formula, symmetry, case, theory, remark, electrical resistivity at 300 K [uOhm cm]
Si6 Ti1 V2, "C222, orthorhombic", in the TiNb2Si6 lattice, r2SCAN meta-GGA, -, 27
Mo2 Ni1 Rh1, "Pmmm, orthorhombic", -, DFT (PBEsol), -, 17
Nb5W2, R-3m, -, r2SCAN meta-GGA, -, 15
HfTiIr4Zn2, P4/mmm, -, DFT (PBEsol), doubtful, 12